Relaxed structures from a DFT study of a Si vacancy near the interface of Al2O3 on Si(001)

They can include metastable forms and reference structures, such as a clean host or a free molecule. Learned potentials proposed many of the starting structures, and made any amorphous part.

A periodic cell (Al54H4O93Si103, charge -2), relaxed in r2SCAN:
254
Lattice="10.8885 0 0 0 10.8885 0 0.0498 0.3116 31.9149" pbc="T T T"
O 4.068 7.221 0.155
Si 6.186 10.694 0.533
Si 10.739 0.64 0.605
Si 2.78 3.239 0.553
Si 5.11 6.023 0.551
Si 7.818 8.93 0.728
Si 3.05 8.36 0.8
Si 1.316 7.03 1.7
Si 6.815 7.088 1.833
Si 1.474 1.72 1.875
Si 9.55 9.911 1.936
Si 4.094 4.459 2.018
Si 4.391 9.87 1.972
Si 7.023 1.707 2.082
Si 8.77 3.52 2.181
Si 0.114 8.422 3.136
Si 2.828 0.273 3.206
Si 8.096 5.589 3.166
Si 2.618 5.807 3.248
Si 10.803 2.872 3.268
Si 5.436 2.986 3.291
Si 5.518 8.37 3.363
Si 8.206 0.227 3.455
Si 9.562 7.015 4.473
Si 4.087 1.621 4.644
Si 1.304 4.339 4.562
Si 4.065 7.029 4.648
Si 1.401 9.788 4.56
Si 6.771 4.35 4.672
Si 6.854 9.699 4.733
Si 9.594 1.551 4.775
Si 10.874 5.691 5.945
Si 0.085 0.188 6.042
Si 5.458 0.233 6.003
Si 2.676 2.968 5.953
Si 8.18 2.978 6.005
Si 5.42 5.689 6.027
Si 8.234 8.309 5.985
Si 2.735 8.428 5.963
Si 4.058 4.3 7.332
Si 1.377 7.04 7.317
Si 9.584 9.7 7.342
Si 1.389 1.591 7.383
Si 6.831 1.59 7.36
Si 9.544 4.333 7.356
Si 6.833 7.007 7.371
Si 4.092 9.752 7.358
Si 2.741 0.212 8.729
Si 8.213 0.194 8.686
Si 10.891 2.946 8.718
Si 5.438 2.952 8.689
Si 2.729 5.665 8.694
Si 8.188 5.657 8.737
Si 0.034 8.372 8.717
Si 5.467 8.386 8.71
Si 4.109 1.573 10.053
Si 9.545 1.558 10.091
Si 1.374 4.302 10.06
Si 6.819 4.283 10.068
Si 4.113 7 10.072
Si 9.553 7.036 10.072
Si 1.376 9.73 10.095
Si 6.85 9.735 10.062
Si 5.505 0.239 11.387
Si 2.726 2.906 11.398
Si 8.146 2.904 11.443
Si 0.019 5.671 11.402
Si 5.512 5.663 11.447
Si 2.741 8.348 11.431
Si 10.897 0.189 11.479
Si 8.195 8.375 11.452
Si 4.148 4.224 12.708
Si 9.513 4.332 12.72
Si 4.166 9.737 12.687
Si 1.388 1.563 12.815
Si 1.367 6.985 12.802
Si 6.813 1.534 12.859
Si 6.886 7.009 12.862
Si 9.51 9.727 12.866
Si 2.807 5.563 14.02
Si 2.835 0.144 14.079
Si 10.823 2.979 14.062
Si 5.511 8.462 14.112
Si 5.429 2.906 14.189
Si 8.248 5.608 14.244
Si 10.864 8.319 14.189
Si 8.135 0.188 14.287
Si 4.136 7.01 15.273
Si 1.429 4.221 15.367
Si 1.426 9.708 15.396
Si 9.485 1.693 15.53
Si 4.088 1.506 15.582
Si 6.809 4.23 15.564
Si 9.587 6.969 15.699
Si 6.76 9.711 15.726
Si 0.442 0.638 16.429
Si 2.138 2.313 16.58
Si 2.661 8.163 16.64
Si 5.67 5.943 16.664
Si 0.508 5.823 16.768
Si 7.969 8.127 17.04
Si 5.588 0.45 17.102
Si 7.945 2.751 17.055
O 1.559 7.038 17.175
O 6.839 6.941 17.301
O 6.962 1.401 17.519
H 4.869 5.415 17.785
O 3.594 8.725 17.821
H 0.132 0.367 17.863
O 2.146 2.369 18.245
O 0.434 5.038 18.205
O 8.526 8.769 18.409
O 8.296 3.357 18.486
O 5.197 0.371 18.737
Al 1.61 0.84 19.293
Al 1.037 3.615 19.276
O 1.483 10.018 19.285
Al 7.029 0.883 19.416
Al 3.743 8.252 19.474
O 8.788 0.605 19.614
O 2.483 4.653 19.619
O 5.443 7.603 19.617
O 0.356 2.027 19.765
O 5.403 4.696 19.823
Al 1.158 6.043 19.753
O 7.923 5.61 19.862
O 2.254 7.458 20.001
Al 8.654 9.634 19.958
Al 6.26 6.139 20.056
O 10.688 7.21 20.084
Al 7.643 3.766 20.166
O 6.579 2.29 20.314
O 6.907 10.158 20.314
Al 0.856 8.771 20.37
Al 4.462 11.083 20.433
O 2.92 1.042 20.479
Al 3.901 4.409 20.586
O 0.237 4.688 20.559
Al 9.819 1.572 20.683
Al 9.121 6.633 20.707
O 4.293 9.388 20.714
O 10.181 9.636 20.834
Al 6.041 8.7 20.988
O 8.088 8.109 21.093
O 9.072 3.121 21.162
O 4.152 3.01 21.622
O 6.132 6.595 21.801
O 5.245 0.711 21.944
Al 2.824 1.893 22.038
O 3.423 5.47 22.013
Al 5.866 2.482 22.088
O 6.943 4.045 22.055
Al 10.437 4.472 22.146
O 1.381 9.138 22.117
O 10.515 0.912 22.15
O 9.077 5.697 22.236
O 1.544 3.129 22.337
Al 10.654 9.984 22.574
O 6.251 9.122 22.742
Al 4.682 6.413 22.77
O 7.402 1.645 22.876
Al 8.22 8.424 22.916
Al 6.711 10.909 22.94
Al 8.344 3.104 22.983
Al 2.2 4.629 23.01
O 0.746 5.601 23.037
Al 7.235 5.56 23.128
O 2.076 0.867 23.22
O 10.004 8.231 23.18
O 4.014 7.905 23.256
O 8.408 10.19 23.282
O 10.094 3.221 23.424
Al 2.446 8.683 23.404
Al 0.47 1.896 23.452
O 5.332 2.703 23.968
O 5.512 5.516 23.996
Al 10.922 6.947 23.982
O 7.647 7.151 23.997
O 7.968 4.328 24.313
Al 4.972 9.159 24.282
O 10.86 10.607 24.319
O 3.023 4.051 24.425
O 5.785 10.786 24.512
O 1.506 7.761 24.6
O 3.221 9.774 24.571
Al 4.776 4.162 24.756
Al 9.183 10.514 24.881
Al 2.026 0.318 24.974
Al 5.014 1.356 25.038
O 0.975 2.013 25.23
O 10.279 6.1 25.371
O 3.361 1.438 25.471
Al 8.888 5.04 25.601
Al 7.362 7.683 25.694
O 5.65 8.251 25.681
O 8.466 9.138 25.773
Al 2.307 3.032 25.854
O 8.65 0.893 25.974
Al 1.943 8.262 26.28
O 7.743 6.082 26.434
O 1.492 10.045 26.448
O 5.784 1.906 26.536
O 4.548 4.328 26.517
O 1.832 4.809 26.496
O 9.892 4.165 26.794
O 3.421 7.315 26.848
Al 7.322 1.267 27.017
Al 0.319 5.572 26.969
Al 3.322 5.535 27.154
O 0.725 7.376 27.226
O 2.888 2.664 27.549
Al 5.124 8.011 27.474
Al 8.238 9.564 27.517
Al 4.712 2.786 27.697
O 7.216 8.166 27.695
Al 9.651 2.727 27.754
Al 0.482 10.661 27.769
O 9.954 9.567 28.006
O 7.921 2.508 28.059
O 7.094 10.8 28.113
O 10.652 1.328 28.185
Al 7.554 6.472 28.182
O 5.633 6.445 28.296
O 4.756 9.332 28.492
Al 10.644 7.963 28.597
O 9.328 6.845 28.748
O 4.473 1.26 28.827
Al 2.73 1.508 28.869
O 3.3 5.172 28.924
O 0.524 5.299 28.854
O 5.571 3.667 29.011
O 1.836 10.875 28.952
O 7.903 5.017 29.103
Al 5.507 10.715 29.167
O 9.941 3.336 29.374
Al 7.277 3.445 29.448
Al 9.701 5.196 29.546
Al 5 5.303 29.474
Al 1.842 4.477 29.737
O 1.682 2.624 29.806
O 0.665 8.513 29.896
Al 10.914 1.978 29.986
Al 1.417 9.919 30.422
O 5.934 11.019 30.848
O 0.307 0.373 30.98
O 7.729 3.122 31.082
O 5.523 5.604 31.072
H 8.27 8.888 31.243
O 9.692 5.042 31.28
O 2.123 4.601 31.443
O 2.641 9.721 31.562
O 10.121 2.311 31.698
H 3.732 2.599 31.729
Si 9.049 3.685 31.85

A periodic cell (Al54H4O93Si103), relaxed in r2SCAN:
254
Lattice="10.8885 0 0 0 10.8885 0 0.0498 0.3116 31.9149" pbc="T T T"
O 3.924 7.124 0.1
O 9.492 1.735 0.349
Si 7.926 2.084 0.357
Si 2.809 3.213 0.484
Si 5.049 5.992 0.525
Si 5.876 10.357 0.483
Si 7.748 8.874 0.628
Si 10.634 0.566 0.744
Si 2.842 8.182 0.745
Si 10.218 5.138 1.419
Si 1.485 1.736 1.799
Si 6.776 7.091 1.782
Si 1.154 6.842 1.859
Si 9.502 9.77 1.912
Si 6.586 1.317 1.988
Si 4.082 4.426 1.987
Si 4.168 9.65 2.001
Si 8.359 5.774 2.939
Si 0.08 3.227 2.974
Si 2.818 0.306 3.158
Si 5.471 3.006 3.224
Si 0.045 8.412 3.213
Si 8.218 0.266 3.331
Si 2.685 5.746 3.311
Si 5.549 8.376 3.35
Si 9.63 1.79 4.448
Si 6.995 4.38 4.416
Si 1.433 9.823 4.511
Si 4.125 1.636 4.598
Si 1.372 4.344 4.614
Si 4.114 7.065 4.633
Si 9.54 7.082 4.558
Si 6.879 9.766 4.685
Si 0.065 0.337 5.827
Si 8.25 3.031 5.89
Si 0.018 5.721 5.939
Si 5.555 5.675 5.857
Si 2.762 8.462 5.937
Si 5.486 0.269 5.969
Si 2.749 2.976 5.952
Si 8.237 8.406 5.999
Si 4.175 4.337 7.246
Si 9.627 9.837 7.248
Si 1.401 1.603 7.305
Si 6.888 1.647 7.276
Si 9.577 4.354 7.315
Si 6.85 7.029 7.309
Si 1.411 7.08 7.289
Si 4.124 9.783 7.324
Si 8.251 0.263 8.638
Si 5.503 2.989 8.638
Si 2.809 5.698 8.619
Si 0.066 8.461 8.637
Si 2.754 0.238 8.676
Si 0.04 2.964 8.667
Si 8.217 5.691 8.682
Si 5.49 8.401 8.667
Si 4.143 1.607 9.985
Si 1.437 4.328 9.985
Si 6.862 4.32 10.036
Si 4.148 7.028 10.042
Si 9.588 7.096 9.996
Si 6.892 9.767 9.998
Si 9.583 1.599 10.064
Si 1.408 9.765 10.063
Si 5.534 0.264 11.327
Si 0.065 5.711 11.32
Si 0.041 0.22 11.449
Si 2.769 2.935 11.352
Si 8.185 2.942 11.416
Si 5.546 5.69 11.418
Si 2.77 8.375 11.398
Si 8.23 8.408 11.406
Si 4.203 9.765 12.648
Si 4.182 4.249 12.68
Si 9.563 4.375 12.673
Si 1.427 1.594 12.778
Si 6.841 1.558 12.815
Si 1.397 7.005 12.761
Si 6.924 7.039 12.826
Si 9.543 9.752 12.834
Si 2.872 0.171 14.047
Si 10.859 3.01 14.027
Si 2.832 5.583 13.993
Si 5.544 8.485 14.081
Si 5.462 2.925 14.164
Si 8.289 5.636 14.21
Si 10.894 8.335 14.157
Si 8.161 0.21 14.251
Si 4.17 7.029 15.246
Si 1.461 4.237 15.35
Si 1.466 9.721 15.36
Si 9.514 1.715 15.494
Si 6.852 4.246 15.536
Si 4.118 1.526 15.566
Si 9.621 6.99 15.679
Si 6.794 9.731 15.7
Si 0.467 0.646 16.391
Si 2.158 2.322 16.564
Si 5.704 5.956 16.639
Si 2.692 8.175 16.623
Si 0.535 5.833 16.759
Si 7.976 2.758 17.046
Si 7.998 8.145 17.026
Si 5.619 0.461 17.09
O 1.587 7.051 17.142
O 6.865 6.962 17.269
O 6.991 1.41 17.506
H 0.153 0.366 17.824
H 4.911 5.415 17.762
O 3.615 8.725 17.817
O 2.139 2.366 18.23
O 0.457 5.05 18.198
O 8.537 8.774 18.405
O 8.325 3.35 18.483
O 5.233 0.367 18.727
Al 1.623 0.831 19.289
Al 1.036 3.607 19.275
O 1.478 10.011 19.288
Al 7.049 0.872 19.416
Al 3.758 8.236 19.469
O 8.805 0.591 19.621
O 2.479 4.637 19.637
O 5.457 7.582 19.626
O 0.373 2.013 19.782
O 5.401 4.68 19.828
Al 1.16 6.033 19.761
O 7.927 5.588 19.876
O 2.261 7.448 19.992
Al 8.665 9.621 19.966
Al 6.264 6.115 20.076
O 10.691 7.198 20.1
Al 7.669 3.747 20.168
O 6.603 2.276 20.328
O 6.921 10.151 20.33
Al 0.867 8.755 20.373
Al 4.484 11.07 20.427
O 2.94 1.03 20.47
Al 3.901 4.394 20.594
O 0.227 4.678 20.561
Al 9.836 1.548 20.696
Al 9.124 6.616 20.721
O 4.308 9.376 20.708
O 10.189 9.619 20.847
Al 6.052 8.69 20.988
O 8.085 8.09 21.107
O 9.084 3.099 21.182
O 4.16 2.996 21.629
O 6.134 6.565 21.823
O 5.257 0.693 21.951
Al 2.833 1.877 22.03
O 3.418 5.452 22.03
Al 5.872 2.463 22.096
O 6.952 4.017 22.09
Al 10.423 4.457 22.147
O 1.387 9.102 22.137
O 10.517 0.886 22.177
O 1.547 3.114 22.342
O 9.066 5.677 22.254
Al 10.669 9.951 22.576
Al 4.679 6.397 22.781
O 6.244 9.089 22.759
O 7.399 1.626 22.933
Al 8.199 8.376 22.941
Al 8.346 3.086 23.007
Al 2.18 4.624 23.012
Al 6.709 10.884 22.96
O 0.727 5.589 23.061
O 2.09 0.864 23.232
Al 7.228 5.526 23.153
O 9.99 8.206 23.197
O 3.997 7.875 23.298
O 8.392 10.149 23.314
Al 0.482 1.897 23.441
O 10.097 3.211 23.442
Al 2.427 8.651 23.448
O 5.291 2.686 23.973
O 5.498 5.492 24.013
Al 10.898 6.926 24.017
O 7.644 7.091 24.04
Al 4.97 9.126 24.299
O 10.887 10.542 24.34
O 7.973 4.303 24.369
O 2.967 4.062 24.462
O 5.771 10.758 24.533
O 3.209 9.753 24.605
Al 4.732 4.147 24.745
O 1.47 7.753 24.663
Al 9.222 10.349 24.883
Al 2.028 0.302 24.974
Al 5 1.335 25.038
O 0.952 1.979 25.239
O 10.267 6.099 25.432
O 3.353 1.433 25.512
Al 8.877 5.037 25.659
Al 7.387 7.617 25.749
O 5.674 8.214 25.699
O 8.589 8.947 25.76
Al 2.255 3.025 25.857
O 8.591 0.512 26.181
Al 1.902 8.263 26.336
O 5.801 1.922 26.526
O 4.504 4.34 26.512
O 1.487 10.062 26.502
O 1.754 4.808 26.572
O 7.763 6.048 26.578
O 9.878 4.234 26.93
O 3.393 7.296 26.857
Al 7.31 1.271 27.073
Al 3.265 5.53 27.135
Al 0.265 5.61 27.064
O 0.682 7.4 27.358
Al 5.111 8.003 27.45
Al 8.241 9.685 27.402
O 2.847 2.684 27.557
Al 4.679 2.804 27.637
O 7.275 8.226 27.723
Al 0.426 10.744 27.728
O 7.937 2.59 28.019
Al 9.652 2.9 27.98
O 9.94 9.644 28.05
O 10.659 1.459 28.176
O 7.039 10.837 28.194
Al 7.602 6.538 28.322
O 5.679 6.511 28.371
O 4.65 9.345 28.394
Al 10.56 8.04 28.692
O 4.467 1.283 28.802
Al 2.743 1.525 28.861
O 5.531 3.729 28.924
O 3.27 5.224 28.93
O 0.434 5.271 29.021
O 9.298 6.889 29.019
O 1.721 10.96 29.025
Al 5.439 10.684 29.092
Al 7.197 3.478 29.371
O 7.926 5.042 29.377
Al 4.97 5.342 29.451
O 9.894 3.293 29.717
O 1.739 2.66 29.847
Al 1.85 4.518 29.764
Al 0.135 1.953 29.916
Al 9.696 5.25 29.95
O 0.514 8.564 30.058
Al 1.276 9.994 30.471
O 5.647 10.812 30.829
O 7.331 2.67 30.883
O 0.189 0.526 31.039
O 5.484 5.547 31.075
H 8.211 8.856 31.145
O 2.094 4.644 31.485
H 3.817 2.689 31.601
O 2.437 9.685 31.665
O 9.843 5.281 31.759

A periodic cell (Al54H4O93Si103, charge -1, net moment 1 μB), relaxed in r2SCAN:
254
Lattice="10.8885 0 0 0 10.8885 0 0.0498 0.3116 31.9149" pbc="T T T"
O 4.091 7.226 0.124
Si 2.771 3.238 0.531
Si 5.129 6.019 0.534
Si 6.209 10.714 0.512
Si 10.746 0.648 0.589
Si 3.157 8.433 0.723
Si 7.811 8.922 0.708
Si 6.817 7.086 1.828
Si 1.474 1.722 1.868
Si 1.525 7.23 1.931
Si 9.525 9.931 1.91
Si 4.112 4.44 1.989
Si 4.427 9.908 1.984
Si 7.027 1.709 2.07
Si 8.776 3.521 2.168
Si 2.823 0.278 3.2
Si 8.082 5.576 3.165
Si 0.016 8.465 3.191
Si 10.796 2.857 3.266
Si 5.435 2.971 3.285
Si 2.674 5.722 3.311
Si 5.524 8.367 3.358
Si 8.192 0.226 3.453
Si 9.527 6.985 4.5
Si 4.086 1.614 4.647
Si 1.279 4.308 4.588
Si 1.414 9.791 4.57
Si 6.763 4.335 4.672
Si 4.085 7.039 4.668
Si 6.849 9.697 4.737
Si 9.587 1.54 4.772
Si 0.074 0.178 6.045
Si 5.453 0.226 6.008
Si 2.675 2.952 5.966
Si 8.175 2.967 6.007
Si 5.421 5.673 6.038
Si 10.869 5.683 5.962
Si 8.219 8.306 5.999
Si 2.729 8.418 5.976
Si 4.051 4.292 7.342
Si 1.371 7.032 7.33
Si 1.385 1.577 7.389
Si 6.826 1.582 7.365
Si 9.534 4.32 7.363
Si 6.824 6.999 7.383
Si 4.088 9.747 7.365
Si 9.578 9.69 7.351
Si 2.736 0.202 8.737
Si 8.207 0.188 8.693
Si 5.434 2.944 8.695
Si 10.885 2.933 8.721
Si 8.181 5.649 8.743
Si 2.725 5.656 8.704
Si 0.029 8.365 8.727
Si 5.459 8.379 8.719
Si 9.539 1.549 10.098
Si 4.105 1.565 10.058
Si 1.369 4.291 10.064
Si 6.813 4.276 10.075
Si 4.107 6.992 10.081
Si 9.547 7.029 10.079
Si 1.371 9.723 10.104
Si 6.845 9.728 10.067
Si 5.5 0.232 11.392
Si 2.721 2.898 11.403
Si 8.139 2.896 11.449
Si 10.9 5.661 11.405
Si 2.735 8.341 11.438
Si 10.892 0.182 11.486
Si 5.507 5.656 11.454
Si 8.19 8.368 11.458
Si 4.142 4.216 12.712
Si 9.506 4.324 12.725
Si 4.161 9.729 12.692
Si 1.383 1.556 12.82
Si 1.361 6.976 12.805
Si 6.807 1.526 12.864
Si 6.881 7.003 12.868
Si 9.504 9.72 12.872
Si 2.801 5.555 14.024
Si 2.83 0.138 14.083
Si 10.817 2.972 14.065
Si 5.507 8.457 14.116
Si 5.423 2.899 14.193
Si 8.243 5.602 14.248
Si 10.858 8.311 14.192
Si 8.13 0.18 14.291
Si 4.13 7.004 15.274
Si 1.424 4.214 15.37
Si 1.419 9.702 15.398
Si 9.479 1.687 15.531
Si 4.082 1.499 15.585
Si 6.802 4.224 15.566
Si 9.582 6.963 15.702
Si 6.755 9.706 15.73
Si 0.432 0.63 16.433
Si 2.131 2.305 16.583
Si 2.657 8.159 16.642
Si 5.663 5.938 16.667
Si 0.504 5.817 16.771
Si 7.964 8.123 17.043
Si 5.585 0.446 17.109
Si 7.941 2.747 17.057
O 1.554 7.034 17.172
O 6.834 6.935 17.297
O 6.96 1.397 17.518
H 4.861 5.409 17.786
O 3.596 8.721 17.817
H 0.117 0.356 17.865
O 2.147 2.365 18.245
O 0.431 5.032 18.205
O 8.522 8.768 18.408
O 8.296 3.357 18.483
O 5.196 0.368 18.74
Al 1.614 0.841 19.301
Al 1.037 3.615 19.28
O 1.488 10.019 19.279
Al 7.03 0.882 19.421
Al 3.748 8.252 19.473
O 8.789 0.606 19.613
O 2.485 4.653 19.617
O 5.449 7.607 19.612
O 0.358 2.027 19.765
O 5.405 4.699 19.822
Al 1.162 6.044 19.756
O 7.926 5.611 19.861
O 2.258 7.46 19.998
Al 8.657 9.634 19.958
Al 6.263 6.142 20.054
O 10.692 7.212 20.082
Al 7.646 3.769 20.167
O 6.582 2.293 20.315
O 6.91 10.159 20.318
Al 0.86 8.772 20.367
Al 4.462 11.081 20.439
O 2.922 1.043 20.484
Al 3.903 4.412 20.585
O 0.24 4.691 20.562
Al 9.82 1.573 20.682
Al 9.126 6.633 20.706
O 4.295 9.386 20.717
O 10.186 9.639 20.831
Al 6.043 8.698 20.99
O 8.094 8.111 21.093
O 9.075 3.123 21.163
O 4.154 3.015 21.624
O 6.134 6.604 21.799
O 5.247 0.714 21.947
Al 2.825 1.9 22.038
O 3.425 5.474 22.012
O 10.521 0.914 22.148
Al 5.868 2.486 22.088
O 6.946 4.049 22.057
Al 10.441 4.473 22.148
O 1.387 9.142 22.115
O 9.08 5.7 22.237
O 1.545 3.133 22.341
Al 10.663 9.988 22.569
O 6.253 9.125 22.745
Al 4.684 6.416 22.769
O 7.403 1.65 22.881
Al 8.226 8.428 22.912
Al 6.714 10.913 22.939
Al 8.346 3.109 22.983
Al 2.202 4.634 23.01
O 0.748 5.604 23.041
Al 7.239 5.566 23.126
O 2.082 0.874 23.224
O 10.01 8.239 23.18
O 4.019 7.907 23.261
O 8.408 10.193 23.284
O 10.095 3.223 23.429
Al 2.453 8.688 23.402
Al 0.47 1.895 23.454
O 5.334 2.709 23.969
O 5.517 5.523 23.996
Al 0.04 6.956 23.979
O 7.654 7.157 23.997
O 7.972 4.336 24.316
Al 4.981 9.162 24.28
O 10.863 10.618 24.316
O 3.025 4.06 24.43
O 5.792 10.79 24.516
O 1.511 7.768 24.601
O 3.228 9.778 24.574
Al 4.779 4.169 24.754
Al 9.188 10.516 24.876
Al 2.038 0.326 24.969
Al 5.019 1.36 25.035
O 0.978 2.017 25.236
O 10.287 6.119 25.377
O 3.368 1.447 25.48
Al 8.894 5.056 25.597
Al 7.372 7.692 25.689
O 5.661 8.261 25.686
O 8.482 9.14 25.78
Al 2.308 3.04 25.851
O 8.667 0.886 25.991
Al 1.953 8.273 26.273
O 7.753 6.097 26.439
O 1.496 10.056 26.438
O 5.789 1.909 26.537
O 4.551 4.334 26.52
O 1.835 4.821 26.502
O 9.896 4.188 26.8
O 3.429 7.323 26.85
Al 7.328 1.274 27.013
Al 0.324 5.592 26.965
Al 3.326 5.545 27.15
O 0.74 7.395 27.243
Al 5.133 8.019 27.472
Al 8.25 9.575 27.518
O 2.885 2.677 27.553
Al 9.654 2.745 27.747
Al 4.713 2.792 27.687
O 7.225 8.182 27.711
Al 0.474 10.686 27.732
O 9.969 9.582 28.027
O 7.927 2.519 28.054
O 7.1 10.81 28.118
O 10.659 1.35 28.18
Al 7.564 6.487 28.183
O 5.644 6.454 28.298
O 4.756 9.331 28.504
Al 10.658 7.975 28.615
O 4.469 1.261 28.824
O 9.337 6.858 28.758
Al 2.729 1.509 28.857
O 3.308 5.179 28.928
O 0.529 5.307 28.86
O 1.822 10.877 28.934
O 5.576 3.665 29.008
O 7.907 5.031 29.114
Al 5.512 10.722 29.149
O 9.939 3.345 29.38
Al 7.283 3.453 29.438
Al 9.707 5.209 29.543
Al 5.012 5.303 29.458
Al 1.848 4.482 29.728
O 1.691 2.625 29.818
Al 10.92 1.986 29.968
O 0.65 8.489 29.959
Al 1.411 9.922 30.392
O 5.934 11.03 30.84
O 0.312 0.374 30.976
O 7.73 3.127 31.079
O 5.529 5.588 31.067
H 8.271 8.875 31.23
O 9.702 5.054 31.286
O 2.103 4.619 31.45
O 2.675 9.75 31.505
O 10.125 2.314 31.695
H 3.725 2.607 31.703
Si 9.055 3.69 31.833
